Calculations on a Pd_Se[0] center in PdTeSe [#156] (supercell size: 27 atoms, reference: pure elements) with r²SCAN (remark: doubtful: it includes the strain energy of another functional's geometry) yield an E_f of -0.03 eV. Calculations on Bi2Sb2Se3S3 [#8] with GLLB-SC yield a calculated band gap Eg of 0.46 eV. With HSE06@PBE, we obtain for a freestanding sheet of Ga3InSe4 [#11] (number of layers: 1) (remark: doubtful) an electron affinity χ of 3.65 eV. Calculations on GaInSe2 [#160] with r²SCAN+D4 yield an effective mass of electrons of 0.11 m_e. With PBE, we obtain for the MoVGe4 (0 1 0) surface [#11] (6.9 Å thick) a WF of 4.50 eV. Calculations on indium(II) selenide (InSe) [#160] with PBE+D3(BJ) yield a V/N of 29.0 A^3/atom. With LDA, we obtain for a C_i[0] center in molybdenum mononitride (MoN) [#194] (supercell of 32 atoms, under nitrogen-rich conditions) (remark: doubtful: it includes the strain energy of another functional's geometry) an E_f of 3.42 eV. Calculations on InScN2 [#156] with r²SCAN yield an a-axis length of 3.257 Å and a c-axis length of 15.77 Å. Calculations on a film with its surfaces parallel to the (0001) planes of elemental antimony (Sb) (approx. thickness 7 Å, Bi instead of the outermost Sb) with PBEsol (remark: doubtful) yield a WF of 3.75 eV. Calculations on a V_As[0] center in Nb4AsP3 [#5] (supercell size: 32 atoms, reference: pure elements) with PBE yield an E_f of 3.55 eV. With PBEsol, we obtain for the NbTaAg2O6 (11-20) surface [#148] (5.5 Å thick) an ionization energy of 5.72 eV. Calculations on the Fe2BaS4 (1 0 0) surface [#87] (3.6 Å thick) with PBE (remark: doubtful: it includes the strain energy of another functional's geometry) yield a surface energy of 0.23 J/m². With PBE, we obtain for Si3CGe2 [#44] a V/N of 17.4 A^3/atom. Calculations on a freestanding sheet of WTeS [#12] (number of layers: 1) with HSE06@PBE yield a calculated smallest direct gap of 1.888 eV. Calculations on SbAsS3 [#31] with PBE+D3(BJ) yield a mean interatomic distance between arsenic and its 3 nearest neighbouring atoms of 2.411 Å. With LAK, we obtain for a Ga_Al[0] center in AlGaN2 [#160] (supercell size: 28 atoms, reference: pure elements) (remark: doubtful: it includes the strain energy of another functional's geometry) an E_f of 1.83 eV. Calculations on the tetragonal lead tungsten oxide (0 0 1) surface (14.9 Å thick) with PBE yield an electron affinity χ of 3.93 eV. With PBE, we obtain for AlScYN3 [#47] a bulk modulus B0 of 184 GPa. Calculations on a freestanding sheet of HfSnO3 [#148] (2 monolayers) with r²SCAN+rVV10 yield an electron affinity χ of 2.53 eV. With PBE, we obtain for the (110) surface of Li2AgSn [Fm-3m] (4.5 Å film) (remark: doubtful: it includes the strain energy of another functional's geometry) a surface energy of 0.55 J/m². With PBE, we obtain for the (100) surface of ZrO2 [Pca21] (7.9 Å film) (remark: doubtful: a label or description may not fit the structure that was computed) a calculated band gap Eg of 3.57 eV. Measurements on bulk ZrO2 (phase not stated) find a band gap of 5.8 eV (indirect). Calculations on a (101) film of TiH2 (about 8 Å thick, with F for the outermost H) with LDA yield a near-Fermi-level density of states (DOS, window half-width ≈ 0.2 eV) of 0.566 states/eV per atom. Calculations on a V_Sb[0] center (site 1 of 4) in Sb6SSe4Te4 [#8] (supercell size: 30 atoms, reference: pure elements) with PET-MAD-S 1.6+D3(BJ) (machine-learned potential) yield an E_f of 1.20 eV. Calculations on the Ni2Co3Ru (1 1 0) surface [#47] (6.1 Å thick) with PBEsol yield a near-Fermi-level density of states (DOS, window half-width ≈ 0.2 eV) of 1.439 states/eV per atom, a degree of spin polarisation around EF of -24.64 % and a largest local spin magnetic moment μ_spin of 1.690 μ_B.